When magnesium selenate (space group I-4) ((001) in-plane biaxial strain of +1.5%) is calculated with r²SCAN, the lattice parameter a is 5.448 Å, the lattice parameter c is 7.574 Å, the D_calc is 2.471 g/cm3, the average nearest-neighbor distance ⟨dNN⟩ is 1.688 Å, the smallest first-neighbour distance of oxygen is 1.637 Å and the longest O–neighbour distance in the first coordination sphere is 1.637 Å.